Simulation summary

According to RPBE//r2SCAN+rVV10, the etch step *ZrBr + HBr(g) → *ZrBr-Br + H (on 1 O) (HBr splitting its H-Br bond; once the site has reacted with 1 HBr) on unmodified ($\bar{1}$11) face of monoclinic-phase ZrO$_{2}$ (cell area 1.33 nm²) (remark: not checked against measurements; a barrierless path may exist; a higher saddle may lie on the way; the saddle covers only a later part of the step) has an energy barrier referenced to an intermediate of 0.57 eV and an energy of the transition state relative to the isolated reactants of -0.02 eV.
According to ωB97M-V//r2SCAN+rVV10, the reaction GeH4(g) + Cl* → H* + GeH3Cl(g) (exchange with a surface group; the two bonds swap partners) at a surface Si atom that is rebonded to a step on Cl-passivated Si(001)-(2×1) with rebonded SB step edges (surface supercell of 4.73 nm²) (remark: not checked against measurements) has a ΔE‡ (from the adsorbed state) of 1.72 eV, an apparent activation energy (TS relative to the separated reactants) of 1.38 eV, an energy barrier of the reverse surface reaction, from adsorbed products of 1.47 eV and a ΔE‡_overall, largest rise from any state to a subsequent one, desorption step included of 1.72 eV.
At the rev-vdW-DF2//r2SCAN+rVV10 level, the reaction O-H* + Hf(NEtMe)4 → O-Hf(NEtMe)3* + HNEtMe (Hf(NEtMe)4 = tetrakis(ethylmethylamido)hafnium) at a full inhibitor layer of trimethoxy(propyl)silane (bound by Si(nPr)(OMe)3 + H* → SiC5H13O2* + CH4O; 2.8 per nm²), less one molecule per cell, on amorphous SiO$_{2}$ film surface with an areal OH density of 4.1/nm² (supercell area of 1.45 nm²) (remark: not checked against measurements; crowded by its periodic images; from a constrained structure, not a true saddle; one patch of a glass that a learned potential made; the slab has a lower form) shows a barrier height measured from the adsorbed state of 0.21 eV.
According to rev-vdW-DF2 on r2SCAN+rVV10 geometries, the reaction Si-N + NH3 → Si-NH2 + H-N of one molecule with one Si-N bond in a-SiCN:H (21 at.% H, Si$_{46}$N$_{32}$C$_{26}$H$_{28}$) (N bound to 3 Si is displaced from Si with 2 N and 2 C ligands, at a single representative 1.86 Å bond forming Si–N–Si angles of 117° and 128°) (remark: barely checked against measurements; the glass is a bond-switching model; other bonds change too; this glass's gap and easiest reactions may be those of defects; probably about 0.2 eV too low, to judge by coupled cluster on molecules; a higher saddle may lie on the way) has an E$_{TS}$ − E(lowest state of the molecule beside the bond) of 3.04 eV.
At the rev-vdW-DF2//r2SCAN+rVV10 level, the reaction [CH3O]* + Ru(EtCp)2 → EtCp* + [CH3O]Ru(EtCp) (Ru(EtCp)2 = bis(ethylcyclopentadienyl)ruthenium) at a full inhibitor layer of trimethoxy(propyl)silane (bound by Si(nPr)(OMe)3 → SiC5H13O2* + CH3O*; 1.7 per nm²) on clean (100) surface of TiN (supercell area of 1.78 nm²) (remark: not checked against measurements; from a constrained structure, not a true saddle; its electronic state is in doubt) shows a barrier height measured from the adsorbed state of 6.25 eV.
According to HSE06-D3(BJ)//r2SCAN+rVV10, the etch step (*N)3SiF + COF2(g) → (*N)2SiF2 + *N(COF) (COF2 breaking the Si-N back bond) on amorphous Si$_{3}$N$_{4}$ with F and NH surface densities of 4.3 and 4.3 nm⁻², respectively (reacting Si: initial d(Si-F) = 1.58 Å, d(Si-N) = 1.73, 1.77, 1.80 Å, 1.77 Å bond broken, 1.16 nm² supercell) (remark: r2SCAN+rVV10 missed its lab check on barriers; its edge-sharing tetrahedra may be unusually reactive; one patch of a glass that a learned potential made; one site of one small amorphous model; the surface is metastable, as it has a lower form) has a barrier height ΔE‡ above the adsorbed pre-reaction complex of 1.26 eV, an E(TS) − E(separated reactants) of 0.77 eV, a reverse barrier of 1.97 eV and an overall activation barrier ΔE‡ (largest uphill difference between any state and a subsequent one) of 1.26 eV.
According to optB88-vdW//r2SCAN+rVV10, the reaction Ge-H* + SiH2Cl2 → Ge-Cl* + SiH3Cl on H-passivated Ge(100)-2×1 with each dimer atom bonded to one H (supercell area of 1.28 nm²) (remark: r2SCAN+rVV10 missed its lab check on barriers) has a barrier height measured from the adsorbed state of 1.16 eV and an apparent barrier (transition state vs. separated reactants) of 0.78 eV.
At the RPBE//r2SCAN+rVV10 level, the reaction Ge2H6(g) → Ge2H5* + H* (dissociative adsorption) at the two atoms of one dimer (bare Ge and bare Ge) on otherwise H-covered Si(001)-2×1 (2.36 nm² cell) (remark: r2SCAN+rVV10 missed its lab check on barriers) shows a ΔE‡ (from the adsorbed state) of 0.37 eV, an apparent activation energy (TS relative to the separated reactants) of 0.62 eV, a reverse barrier of 1.72 eV and an E$_{a}$,overall (largest energy increase from any state to a later one) of 0.62 eV.
According to r2SCAN on r2SCAN+rVV10 geometries, the reaction Si-Si + NH3 → Si-NH2 + H-Si of one molecule with one Si-Si bond in amorphous Si:H at 10 at.% H concentration (cell composition H$_{12}$Si$_{108}$) (one typical bond, r = 2.33 Å, CN = 4 for the attacked Si and 4 for the leaving Si, all neighbors Si, leaving-atom angles to the bond 98°/99°/102°) (remark: barely checked against measurements; a learned potential made the glass; other bonds change too; probably about 0.2 eV too low, to judge by coupled cluster on molecules) has an E$_{TS}$ − E(lowest state of the molecule beside the bond) of 4.91 eV.
At the rev-vdW-DF2//r2SCAN+rVV10 level, the reaction Cl* + SiMe3* → SiMe3Cl (ligand's removal by a reducing agent's fragment; following SiMe3Cl → SiMe3* + Cl*; the grafted Si is bonded to three W of the surface) on W(110) clean surface (surface supercell of 1.13 nm²) (remark: not checked against measurements; a higher saddle may lie on the way) shows an activation energy E$_{a}$ of 1.99 eV, an energy barrier of the reverse surface reaction, from adsorbed products of 0.36 eV and a ΔE‡_overall, largest rise from any state to a subsequent one, desorption step included of 2.19 eV.
At the optB88-vdW//r2SCAN+rVV10 level, the reaction SiMe3(OMe) → SiMe3* + OMe* (SiMe3(OMe) = methoxytrimethylsilane) on clean Cu(111) surface (supercell area of 0.88 nm²) (remark: r2SCAN+rVV10 missed its lab check on barriers) shows a barrier height measured from the adsorbed state of 1.48 eV and an apparent barrier (transition state vs. separated reactants) of 0.88 eV.
At the r2SCAN+rVV10 level, the ligand transfer F* + Al(CH3)3 → CH3* + AlF(CH3)2, which hands CH3 to a top Al atom (originally bonded to 3 O and 3 F) on fluorinated α-Al$_{2}$O$_{3}$ (0001) surface with an F coverage of 15.3 nm⁻² (cell area 1.37 nm²) (remark: this method missed its lab check on barriers; a surface atom is also pulled from its site) shows a barrier height measured from the adsorbed state of 1.42 eV, an energy of the transition state relative to the isolated reactants of 1.01 eV and a transition-state energy relative to the adsorbed products of 0.67 eV.
According to r2SCAN+rVV10, the reaction NH3(g) + H* → NH2* + H2(g) (exchange with a surface group; the molecule's H atom bonds to the surface group's H atom, and the rest of the molecule stays on the surface) at a surface Ga atom on otherwise clean GaN(11$\bar{2}$0) surface (surface supercell of 1.14 nm²) (remark: not checked against measurements; a higher saddle may lie on the way; the barrier may be largely the molecule's release from another site; the saddle covers only a later part of the step) has a ΔE‡ (from the adsorbed state) of 1.72 eV, an apparent activation energy (TS relative to the separated reactants) of -0.21 eV, an energy barrier of the reverse surface reaction, from adsorbed products of 0.04 eV and a ΔE‡_overall, largest rise from any state to a subsequent one, desorption step included of 1.76 eV.
At the rev-vdW-DF2//r2SCAN+rVV10 level, the etch step *OH + *OH → *O + H2O(g) (H2O forming from OH and a neighbouring OH; once the site has reacted with 2 HF) on bare TiO$_{2}$ anatase (101) (cell area 1.16 nm²) (remark: not checked against measurements; the initial surface may have a lower form) shows an energy barrier of 0.58 eV and a transition-state energy relative to the adsorbed products of 0.27 eV.
According to optB88-vdW//r2SCAN+rVV10, the reaction N-H* + Hf(NMe2)4 → N-Hf(NMe2)3* + HNMe2 (Hf(NMe2)4 = tetrakis(dimethylamido)hafnium) on AlN(0001), with NH2 on three in four of the top Al atoms and NH3 on the rest (1.00 nm² cell) (remark: r2SCAN+rVV10 missed its lab check on barriers; crowded by its periodic images; the polar slab has an unscreened field) has a barrier height measured from the adsorbed state of 0.77 eV and an apparent barrier (transition state vs. separated reactants) of -0.21 eV.
According to r2SCAN+rVV10, the reaction PhCOOH → C7H5O2* + H* (by O-H scission; PhCOOH = benzoic acid) on clean Ru(0001) surface (supercell area of 1.01 nm²) (remark: this method missed its lab check on barriers) has a barrier height measured from the adsorbed state of 0.51 eV and an apparent barrier (transition state vs. separated reactants) of -2.94 eV.